DFT results

| crystal | case | functional | remark | result |
|---|---|---|---|---|
| O vacancy near the interface of amorphous Al2O3 on one-layer MoS2 | depth 2.6 Å in a-Al2O3 from interface 2, 3-fold Al-coordinated site, E_F = E_V(1L-MoS2), O2 molecule as reference | HISS | one site in one model; not checked against measurements | formation energy (charge +1) 4.16 eV; formation energy (charge 0) 6.48 eV |
| H interstitial near the Al2O3/Al0.25Ga0.75N(0001) interface | 5.0 Å into the Al0.25Ga0.75N from interface 2, the N face, (000-1), of Al0.25Ga0.75N against Al2O3, bonded to 1 N at charge +1, bonded to 1 Al + 2 Ga at charge -1, Fermi level at the VBM of Al0.25Ga0.75N, against H2 molecules | r2SCAN meta-GGA | one site in one model; not checked against measurements | formation energy (charge +1) -0.32 eV; formation energy (charge 0) 2.89 eV; formation energy (charge -1) 4.44 eV |
| CH2CHCHCH adsorbed on Rh(100) | - | optB88-vdW//rev-vdW-DF2 | the same calculation in rev-vdW-DF2 missed its lab check | formation energy (against CH4(g) and H2(g)) 2.64 eV |
| fluorine interstitial defect in amorphous In-Ga-Zn oxide of metal composition In:Ga:Zn = 10:1:1 | site where it relaxes to a fluoride ion in charge state -1, F coordinated to two In atoms at 2.04 and 2.08 Å, E_F at the CBM, relative to ½F2 | HSE06 hybrid DFT | a learned potential made the glass; not checked against measurements; one site in one model | formation energy (charge -1) -2.96 eV |
| V_C near the Al2O3/4H-SiC(0001) interface | 1.4 Å into the 4H-SiC from interface 1, the Si face, (0001), of 4H-SiC against Al2O3, at a site bonded to 4 Si, Fermi level at the VBM of 4H-SiC, against graphite | HISS | one site in one model; the defect moves or rebonds away from this site; not checked against measurements | formation energy (charge +2) 0.07 eV; formation energy (charge +1) 2.56 eV |
| CH3CHI* on CH3-precovered Ru(0001), 5.9 CH3 nm⁻² | 1.02 nm² of surface per periodic cell | RPBE//rev-vdW-DF2 | the same calculation in rev-vdW-DF2 missed its lab check on clean surfaces; an adsorbed state may be short-lived | formation energy (against CH4(g), HI(g) and H2(g)) 2.71 eV; change in adsorption energy from the clean surface (positive if weaker) -0.61 eV |
| atomic H adsorbed on Al-terminated Al3Ta(110) precovered with 5.7 I per nm² | 1.4 nm² cell | r2SCAN+rVV10//rev-vdW-DF2 | the same calculation in rev-vdW-DF2 missed its lab check on clean surfaces | formation energy (against H2(g)) -0.46 eV; change in adsorption energy from the clean surface (positive if weaker) -0.51 eV |
| NiCl/I-covered δ-Ni2Si(100) (b < a < c, Ni-terminated, 5.7 I/nm²) | 1.05 nm² of surface per periodic cell | RPBE//rev-vdW-DF2 | the same calculation in rev-vdW-DF2 missed its lab check on clean surfaces | formation energy (against Ni(s), HCl(g) and H2(g)) -0.71 eV; change in adsorption energy from the clean surface (positive if weaker) 0.31 eV |
| SiH2CH3(ads) on CoSi2(111) (Si-term., 1.8 PF3/nm² preadsorbed) | 1.12 nm² of surface per periodic cell | RPBE//rev-vdW-DF2 | the same calculation in rev-vdW-DF2 missed its lab check on clean surfaces | formation energy (against CH4(g), SiH4(g) and H2(g)) 0.06 eV; change in adsorption energy from the clean surface (positive if weaker) 0.05 eV |
| P_In near the Al2O3/In-terminated InP(001) interface | 3.0 Å into the InP from interface 1, the upper cation-terminated (001) face of InP against Al2O3, at a site bonded to 4 P, Fermi level at the VBM of InP, against black P and tetragonal In | r2SCAN meta-GGA | one site in one model; includes a wider rearrangement of the stack; not converged with the cell's size; not checked against measurements | formation energy (charge 0) 2.05 eV |
| self-trapped holes (a peroxide at charge +2) in amorphous Ga-Zn oxide (Ga:Zn = 2:1) | mean of sites at the valence band edge, Fermi level at the conduction band edge, with respect to the perfect film | HSE06 hybrid DFT | a learned potential made the glass; not checked against measurements, and a related check on crystals missed | formation energy (charge +2) 4.82 eV |
| CCHCHCC adsorbed on Al/Cu-terminated η2-CuAl (001) (b < c < a axis convention) | - | r2SCAN+rVV10//rev-vdW-DF2 | the same calculation in rev-vdW-DF2 missed its lab check | formation energy (against CH4(g) and H2(g)) 8.13 eV |
| interstitial H near the interface of pseudomorphic In0.5Ga0.5P on GaAs(001) | 4.2 Å into the GaAs from interface 1, bonded to 1 As + 1 Ga at charge +1, bonded to 1 Ga at charge -1, Fermi level at the VBM of GaAs, against H2 molecules | HISS | one site in one model; not checked against measurements | formation energy (charge +1) 0.64 eV; formation energy (charge 0) 2.05 eV; formation energy (charge -1) 2.71 eV |
| ring fragment cyclo[C(CH2CH3)CH2CH2CH2CH2] adsorbed on the Al-terminated NiAl(100) facet | - | optB88-vdW//rev-vdW-DF2 | the same calculation in rev-vdW-DF2 missed its lab check | formation energy (against CH4(g) and H2(g)) 4.15 eV |
| RhF2(ads) on (Al,Rh)-terminated RhAl(110) with Cl preadsorbed at 3.0 nm⁻² | 1.01 nm² of surface per periodic cell | r2SCAN+rVV10//rev-vdW-DF2 | the same calculation in rev-vdW-DF2 missed its lab check on clean surfaces | formation energy (against Rh(s), HF(g) and H2(g)) -0.45 eV; change in adsorption energy from the clean surface (positive if weaker) -0.07 eV |
| a Si vacancy near the interface of HfO2/SiO2 on Si(110) | 4.4 Å into the Si from interface 4, the lower (110) face of Si against SiO2, at a site bonded to 4 Si, Fermi level at the VBM of Si, against Si | HISS | one site in one model; a nearby site is lower; a lower state of another sort isn't counted; a broken-symmetry spin state; not checked against measurements | formation energy (charge 0) 4.19 eV |